Crystal & Space group & System & Theory & Remark & Result \\
\hline
hexagonal La2O3 & P-3m1 & Mn on La's site, in its lowest form at each charge & HSE06 & the supercell may bias an open shell's anisotropy; not checked against measurements & Fermi level above E$_{V}$ at which the stable charge state changes between +2 and 0, for a hydrostatic volume change of -1.5% 1.404 eV; Fermi level above E$_{V}$ at which the stable charge state changes between +2 and 0, for a hydrostatic volume change of +1.5% 1.510 eV; (+2/0) charge transition level above the VBM at -2% biaxial strain in the (001) plane 1.584 eV; (+2/0) charge transition level above the VBM at +2% biaxial strain in the (001) plane 1.250 eV; (+2/0) charge transition level above the VBM at -1% strain under uniaxial stress along [100], most favorable defect orientation 1.426 eV; (+2/0) charge transition level above the VBM at +1% strain under uniaxial stress along [100], most favorable defect orientation 1.408 eV \\
4H-SiC & P6$_{3}$mc, hexagonal & complex of oxygen in an interstitial position and nitrogen in an interstitial position, lowest-energy structure taken separately for each charge & HSE06 & not checked against measurements & Fermi level above E$_{V}$ at which the stable charge state changes between +2 and +1, for a hydrostatic volume change of -1.5% 0.425 eV; Fermi level above E$_{V}$ at which the stable charge state changes between +2 and +1, for a hydrostatic volume change of +1.5% 0.406 eV; (+2/+1) charge transition level above the VBM at -2% biaxial strain in the (001) plane 0.339 eV; (+2/+1) charge transition level above the VBM at +2% biaxial strain in the (001) plane 0.325 eV; (+2/+1) charge transition level above the VBM at -1% strain under uniaxial stress along [100], most favorable defect orientation 0.340 eV; (+2/+1) charge transition level above the VBM at +1% strain under uniaxial stress along [100], most favorable defect orientation 0.374 eV \\
monoclinic InGaZnO$_{4}$ & P2/m, monoclinic & complex of an oxygen self-interstitial and hydrogen in an interstitial position, cation-ordered structure, lowest-energy configuration for each charge state & HSE06 & not checked against measurements & Fermi level above E$_{V}$ at which the stable charge state changes between +1 and -1, for a hydrostatic volume change of -1.5% 1.997 eV; Fermi level above E$_{V}$ at which the stable charge state changes between +1 and -1, for a hydrostatic volume change of +1.5% 2.038 eV; (+1/-1) charge transition level above the VBM at +2% biaxial strain in the (001) plane 1.763 eV; CTL (+1/-1) referenced to the valence band edge at -1% strain, uniaxial loading along [100] 2.035 eV; CTL (+1/-1) referenced to the valence band edge at +1% strain, uniaxial loading along [100] 2.006 eV \\
alpha-Al$_{2}$O$_{3}$ & - & silver replacing aluminum, lowest-energy structure taken separately for each charge & HSE06 & the supercell may bias an open shell's anisotropy; not checked against measurements & Fermi level above E$_{V}$ at which the stable charge state changes between -1 and -2, for a hydrostatic volume change of -1.5% 3.813 eV; Fermi level above E$_{V}$ at which the stable charge state changes between -1 and -2, for a hydrostatic volume change of +1.5% 3.652 eV; (-1/-2) charge transition level above the VBM at -2% biaxial strain in the (001) plane 3.928 eV; (-1/-2) charge transition level above the VBM at +2% biaxial strain in the (001) plane 3.333 eV; (-1/-2) charge transition level above the VBM at -1% strain under uniaxial stress along [100], most favorable defect orientation 3.793 eV; (-1/-2) charge transition level above the VBM at +1% strain under uniaxial stress along [100], most favorable defect orientation 3.690 eV \\
wurtzite GaN & - & titanium in an interstitial position, lowest-energy structure taken separately for each charge & HSE06 & not checked against measurements & Fermi level above E$_{V}$ at which the stable charge state changes between +3 and +2, for a hydrostatic volume change of -1.5% 1.869 eV; Fermi level above E$_{V}$ at which the stable charge state changes between +3 and +2, for a hydrostatic volume change of +1.5% 1.940 eV; (+3/+2) charge transition level above the VBM at -2% biaxial strain in the (001) plane 1.862 eV; (+3/+2) charge transition level above the VBM at +2% biaxial strain in the (001) plane 1.815 eV; (+3/+2) charge transition level above the VBM at -1% strain under uniaxial stress along [100], most favorable defect orientation 1.859 eV; (+3/+2) charge transition level above the VBM at +1% strain under uniaxial stress along [100], most favorable defect orientation 1.877 eV \\
wurtzite AlN & P63mc & Ge on Al's site next to a vacancy of N, in its lowest form at each charge & HSE06 & not checked against measurements & Fermi level above E$_{V}$ at which the stable charge state changes between +2 and +1, for a hydrostatic volume change of -1.5% 2.967 eV; Fermi level above E$_{V}$ at which the stable charge state changes between +2 and +1, for a hydrostatic volume change of +1.5% 3.008 eV; (+2/+1) charge transition level above the VBM at -2% biaxial strain in the (001) plane 3.154 eV; (+2/+1) charge transition level above the VBM at +2% biaxial strain in the (001) plane 2.806 eV; (+2/+1) charge transition level above the VBM at -1% strain under uniaxial stress along [100], most favorable defect orientation 2.988 eV; (+2/+1) charge transition level above the VBM at +1% strain under uniaxial stress along [100], most favorable defect orientation 2.940 eV \\
beta-Si$_{3}$N$_{4}$ & - & nitrogen self-interstitial, lowest-energy structure taken separately for each charge & HSE06 & the supercell may bias an open shell's anisotropy; not checked against measurements & Fermi level above E$_{V}$ at which the stable charge state changes between 0 and -1, for a hydrostatic volume change of -1.5% 2.025 eV; Fermi level above E$_{V}$ at which the stable charge state changes between 0 and -1, for a hydrostatic volume change of +1.5% 2.221 eV; (0/-1) charge transition level above the VBM at -1% strain under uniaxial stress along [100], most favorable defect orientation 2.051 eV; (0/-1) charge transition level above the VBM at +1% strain under uniaxial stress along [100], most favorable defect orientation 2.129 eV \\
baddeleyite (ZrO$_{2}$) & - & fluorine replacing oxygen, lowest-energy structure taken separately for each charge & HSE06 & the supercell may bias an open shell's anisotropy; not checked against measurements & Fermi level above E$_{V}$ at which the stable charge state changes between +1 and 0, for a hydrostatic volume change of -1.5% 5.143 eV; Fermi level above E$_{V}$ at which the stable charge state changes between +1 and 0, for a hydrostatic volume change of +1.5% 5.084 eV; (+1/0) charge transition level above the VBM at -2% biaxial strain in the (001) plane 5.244 eV; (+1/0) charge transition level above the VBM at +2% biaxial strain in the (001) plane 5.019 eV; CTL (+1/0) referenced to the valence band edge at -1% strain, uniaxial loading along [100] 5.153 eV; CTL (+1/0) referenced to the valence band edge at +1% strain, uniaxial loading along [100] 5.056 eV \\
bixbyite In2O3 & Ia-3 & Bi on In's site, in its lowest form at each charge & HSE06 & the supercell may bias an open shell's anisotropy; its two charges lie on unlike sites or axes; not checked against measurements & Fermi level above E$_{V}$ at which the stable charge state changes between +2 and +1, for a hydrostatic volume change of -1.5% 1.754 eV; Fermi level above E$_{V}$ at which the stable charge state changes between +2 and +1, for a hydrostatic volume change of +1.5% 1.691 eV; E$_{v}$-referenced +2/+1 charge-state transition energy at -2% biaxial strain in the (001) plane, most favourable orientation 1.724 eV; E$_{v}$-referenced +2/+1 charge-state transition energy at +2% biaxial strain in the (001) plane, most favourable orientation 1.642 eV; (+2/+1) charge transition level above the VBM at -1% strain under uniaxial stress along [110], most favorable defect orientation 1.734 eV; (+2/+1) charge transition level above the VBM at +1% strain under uniaxial stress along [110], most favorable defect orientation 1.724 eV \\
monoclinic ordered Hf$_{0.5}$Zr$_{0.5}$O$_{2}$ & Pc, monoclinic & complex of an oxygen vacancy and an oxygen vacancy, chemically ordered alloy, most stable configuration at every charge state & HSE06 & the supercell may bias an open shell's anisotropy; its two charges lie on unlike sites or axes; not checked against measurements & Fermi level above E$_{V}$ at which the stable charge state changes between +1 and 0, for a hydrostatic volume change of -1.5% 3.893 eV; Fermi level above E$_{V}$ at which the stable charge state changes between +1 and 0, for a hydrostatic volume change of +1.5% 3.926 eV; (+1/0) charge transition level above the VBM at -2% biaxial strain in the (001) plane 3.972 eV; CTL (+1/0) referenced to the valence band edge at -1% strain, uniaxial loading along [100] 3.894 eV; CTL (+1/0) referenced to the valence band edge at +1% strain, uniaxial loading along [100] 3.925 eV \\
cubic Y$_{2}$O$_{3}$ & Ia$\bar{3}$, cubic & tin replacing yttrium, lowest-energy structure taken separately for each charge & HSE06 & not checked against measurements & Fermi level above E$_{V}$ at which the stable charge state changes between +1 and -1, for a hydrostatic volume change of -1.5% 4.153 eV; Fermi level above E$_{V}$ at which the stable charge state changes between +1 and -1, for a hydrostatic volume change of +1.5% 3.932 eV; E$_{v}$-referenced +1/-1 charge-state transition energy at -2% biaxial strain in the (001) plane, most favourable orientation 4.150 eV; E$_{v}$-referenced +1/-1 charge-state transition energy at +2% biaxial strain in the (001) plane, most favourable orientation 3.821 eV; (+1/-1) charge transition level above the VBM at -1% strain under uniaxial stress along [110], most favorable defect orientation 4.070 eV; (+1/-1) charge transition level above the VBM at +1% strain under uniaxial stress along [110], most favorable defect orientation 4.006 eV \\
cubic C & Fd$\bar{3}$m, cubic & substitutional titanium dopant, lowest-energy structure taken separately for each charge & HSE06 & - & Fermi level above E$_{V}$ at which the stable charge state changes between 0 and -1, for a hydrostatic volume change of -1.5% 4.257 eV; Fermi level above E$_{V}$ at which the stable charge state changes between 0 and -1, for a hydrostatic volume change of +1.5% 4.139 eV; E$_{v}$-referenced 0/-1 charge-state transition energy at -2% biaxial strain in the (001) plane, most favourable orientation 4.029 eV; E$_{v}$-referenced 0/-1 charge-state transition energy at +2% biaxial strain in the (001) plane, most favourable orientation 3.699 eV; (0/-1) charge transition level above the VBM at -1% strain under uniaxial stress along [110], most favorable defect orientation 4.238 eV; (0/-1) charge transition level above the VBM at +1% strain under uniaxial stress along [110], most favorable defect orientation 4.177 eV \\
diamond cubic Si & - & substitutional tellurium dopant, lowest-energy structure taken separately for each charge & HSE06 & - & Fermi level above E$_{V}$ at which the stable charge state changes between +1 and 0, for a hydrostatic volume change of -1.5% 0.989 eV; Fermi level above E$_{V}$ at which the stable charge state changes between +1 and 0, for a hydrostatic volume change of +1.5% 1.024 eV; (+1/0) charge transition level above the VBM at -2% biaxial strain in the (001) plane 0.848 eV; CTL (+1/0) referenced to the valence band edge at -1% strain, uniaxial loading along [110] 0.919 eV; CTL (+1/0) referenced to the valence band edge at +1% strain, uniaxial loading along [110] 0.961 eV \\
B4 ZnO & - & complex of nitrogen replacing oxygen and nitrogen replacing oxygen, lowest-energy structure taken separately for each charge & HSE06 & the pair may not be bound; its two charges lie on unlike sites or axes; not checked against measurements & Fermi level above E$_{V}$ at which the stable charge state changes between -1 and -2, for a hydrostatic volume change of -1.5% 2.316 eV; Fermi level above E$_{V}$ at which the stable charge state changes between -1 and -2, for a hydrostatic volume change of +1.5% 2.271 eV; (-1/-2) charge transition level above the VBM at -2% biaxial strain in the (001) plane 2.258 eV; (-1/-2) charge transition level above the VBM at +2% biaxial strain in the (001) plane 2.316 eV; (-1/-2) charge transition level above the VBM at -1% strain under uniaxial stress along [100], most favorable defect orientation 2.273 eV; (-1/-2) charge transition level above the VBM at +1% strain under uniaxial stress along [100], most favorable defect orientation 2.282 eV \\
monoclinic HfO$_{2}$ & - & copper replacing hafnium, lowest-energy structure taken separately for each charge & HSE06 & the supercell may bias an open shell's anisotropy; not checked against measurements & Fermi level above E$_{V}$ at which the stable charge state changes between -2 and -3, for a hydrostatic volume change of -1.5% 4.447 eV; Fermi level above E$_{V}$ at which the stable charge state changes between -2 and -3, for a hydrostatic volume change of +1.5% 4.222 eV; (-2/-3) charge transition level above the VBM at -2% biaxial strain in the (001) plane 4.532 eV; (-2/-3) charge transition level above the VBM at +2% biaxial strain in the (001) plane 4.104 eV; CTL (-2/-3) referenced to the valence band edge at -1% strain, uniaxial loading along [100] 4.414 eV; CTL (-2/-3) referenced to the valence band edge at +1% strain, uniaxial loading along [100] 4.242 eV \\
zinc-blende GaP & F$\bar{4}$3m, cubic & phosphorus vacancy, lowest-energy structure taken separately for each charge & HSE06 & not checked against measurements & Fermi level above E$_{V}$ at which the stable charge state changes between +3 and +1, for a hydrostatic volume change of -1.5% 0.099 eV; Fermi level above E$_{V}$ at which the stable charge state changes between +3 and +1, for a hydrostatic volume change of +1.5% 0.329 eV; E$_{v}$-referenced +3/+1 charge-state transition energy at +2% biaxial strain in the (001) plane, most favourable orientation 0.240 eV; (+3/+1) charge transition level above the VBM at -1% strain under uniaxial stress along [110], most favorable defect orientation 0.086 eV; (+3/+1) charge transition level above the VBM at +1% strain under uniaxial stress along [110], most favorable defect orientation 0.214 eV \\
β-Ga$_{2}$O$_{3}$ & - & manganese replacing gallium, lowest-energy structure taken separately for each charge & HSE06 & the supercell may bias an open shell's anisotropy; not checked against measurements & Fermi level above E$_{V}$ at which the stable charge state changes between 0 and -1, for a hydrostatic volume change of -1.5% 3.472 eV; Fermi level above E$_{V}$ at which the stable charge state changes between 0 and -1, for a hydrostatic volume change of +1.5% 3.268 eV; (0/-1) charge transition level above the VBM at -2% biaxial strain in the (001) plane 3.570 eV; (0/-1) charge transition level above the VBM at +2% biaxial strain in the (001) plane 3.049 eV; CTL (0/-1) referenced to the valence band edge at -1% strain, uniaxial loading along [100] 3.418 eV; CTL (0/-1) referenced to the valence band edge at +1% strain, uniaxial loading along [100] 3.323 eV \\
MgO & Fm-3m & vacancy of Mg next to interstitial H, in its lowest form at each charge & HSE06 & the supercell may bias an open shell's anisotropy; not checked against measurements & Fermi level above E$_{V}$ at which the stable charge state changes between 0 and -1, for a hydrostatic volume change of -1.5% 0.735 eV; Fermi level above E$_{V}$ at which the stable charge state changes between 0 and -1, for a hydrostatic volume change of +1.5% 0.717 eV; E$_{v}$-referenced 0/-1 charge-state transition energy at -2% biaxial strain in the (001) plane, most favourable orientation 0.703 eV; E$_{v}$-referenced 0/-1 charge-state transition energy at +2% biaxial strain in the (001) plane, most favourable orientation 0.700 eV; (0/-1) charge transition level above the VBM at -1% strain under uniaxial stress along [110], most favorable defect orientation 0.704 eV; (0/-1) charge transition level above the VBM at +1% strain under uniaxial stress along [110], most favorable defect orientation 0.683 eV \\
zircon-type HfSiO$_{4}$ & - & antimony replacing hafnium, lowest-energy structure taken separately for each charge & HSE06 & not checked against measurements & Fermi level above E$_{V}$ at which the stable charge state changes between +1 and -1, for a hydrostatic volume change of -1.5% 3.378 eV; Fermi level above E$_{V}$ at which the stable charge state changes between +1 and -1, for a hydrostatic volume change of +1.5% 3.031 eV; (+1/-1) charge transition level above the VBM at -2% biaxial strain in the (001) plane 3.562 eV; (+1/-1) charge transition level above the VBM at +2% biaxial strain in the (001) plane 2.878 eV; CTL (+1/-1) referenced to the valence band edge at -1% strain, uniaxial loading along [100] 3.285 eV; CTL (+1/-1) referenced to the valence band edge at +1% strain, uniaxial loading along [100] 3.123 eV \\
zinc-blende Si$_{0.5}$Ge$_{0.5}$ & - & fluorine in an interstitial position, chemically ordered alloy, most stable configuration at every charge state & HSE06 & the same atoms are lower as another defect; not checked against measurements & Fermi level above E$_{V}$ at which the stable charge state changes between +1 and -1, for a hydrostatic volume change of -1.5% 0.353 eV; Fermi level above E$_{V}$ at which the stable charge state changes between +1 and -1, for a hydrostatic volume change of +1.5% 0.433 eV; E$_{v}$-referenced +1/-1 charge-state transition energy at -2% biaxial strain in the (001) plane, most favourable orientation 0.231 eV; E$_{v}$-referenced +1/-1 charge-state transition energy at +2% biaxial strain in the (001) plane, most favourable orientation 0.292 eV; (+1/-1) charge transition level above the VBM at -1% strain under uniaxial stress along [110], most favorable defect orientation 0.323 eV; (+1/-1) charge transition level above the VBM at +1% strain under uniaxial stress along [110], most favorable defect orientation 0.387 eV \\
tetragonal ZrSiO$_{4}$ & I4$_{1}$/amd, tetragonal & complex of a zirconium vacancy and an oxygen vacancy, lowest-energy structure taken separately for each charge & HSE06 & not checked against measurements & Fermi level above E$_{V}$ at which the stable charge state changes between 0 and -2, for a hydrostatic volume change of -1.5% 1.741 eV; Fermi level above E$_{V}$ at which the stable charge state changes between 0 and -2, for a hydrostatic volume change of +1.5% 1.663 eV; (0/-2) charge transition level above the VBM at -2% biaxial strain in the (001) plane 1.761 eV; (0/-2) charge transition level above the VBM at +2% biaxial strain in the (001) plane 1.661 eV; (0/-2) charge transition level above the VBM at -1% strain under uniaxial stress along [100], most favorable defect orientation 1.750 eV; (0/-2) charge transition level above the VBM at +1% strain under uniaxial stress along [100], most favorable defect orientation 1.726 eV \\
diamond-cubic Ge & Fd-3m & Mg on Ge's site, in its lowest form at each charge & HSE06 & - & Fermi level above E$_{V}$ at which the stable charge state changes between -1 and -2, for a hydrostatic volume change of -1.5% 0.200 eV; Fermi level above E$_{V}$ at which the stable charge state changes between -1 and -2, for a hydrostatic volume change of +1.5% 0.185 eV; E$_{v}$-referenced -1/-2 charge-state transition energy at -2% biaxial strain in the (001) plane, most favourable orientation 0.157 eV; E$_{v}$-referenced -1/-2 charge-state transition energy at +2% biaxial strain in the (001) plane, most favourable orientation 0.041 eV; (-1/-2) charge transition level above the VBM at -1% strain under uniaxial stress along [110], most favorable defect orientation 0.163 eV; (-1/-2) charge transition level above the VBM at +1% strain under uniaxial stress along [110], most favorable defect orientation 0.167 eV \\
cubic CaF$_{2}$ & Fm$\bar{3}$m, cubic & lanthanum replacing calcium, lowest-energy structure taken separately for each charge & HSE06 & the supercell may bias an open shell's anisotropy; not checked against measurements & Fermi level above E$_{V}$ at which the stable charge state changes between +1 and 0, for a hydrostatic volume change of -1.5% 8.611 eV; Fermi level above E$_{V}$ at which the stable charge state changes between +1 and 0, for a hydrostatic volume change of +1.5% 8.565 eV; E$_{v}$-referenced +1/0 charge-state transition energy at -2% biaxial strain in the (001) plane, most favourable orientation 8.530 eV; E$_{v}$-referenced +1/0 charge-state transition energy at +2% biaxial strain in the (001) plane, most favourable orientation 8.371 eV; (+1/0) charge transition level above the VBM at -1% strain under uniaxial stress along [110], most favorable defect orientation 8.583 eV; (+1/0) charge transition level above the VBM at +1% strain under uniaxial stress along [110], most favorable defect orientation 8.562 eV \\
cuprite (Cu$_{2}$O) & - & hydrogen in an interstitial position, lowest-energy structure taken separately for each charge & HSE06 & the supercell may bias an open shell's anisotropy; not checked against measurements & Fermi level above E$_{V}$ at which the stable charge state changes between +1 and 0, for a hydrostatic volume change of -1.5% 0.715 eV; Fermi level above E$_{V}$ at which the stable charge state changes between +1 and 0, for a hydrostatic volume change of +1.5% 0.871 eV; E$_{v}$-referenced +1/0 charge-state transition energy at -2% biaxial strain in the (001) plane, most favourable orientation 0.651 eV; E$_{v}$-referenced +1/0 charge-state transition energy at +2% biaxial strain in the (001) plane, most favourable orientation 0.733 eV; (+1/0) charge transition level above the VBM at -1% strain under uniaxial stress along [110], most favorable defect orientation 0.750 eV; (+1/0) charge transition level above the VBM at +1% strain under uniaxial stress along [110], most favorable defect orientation 0.774 eV \\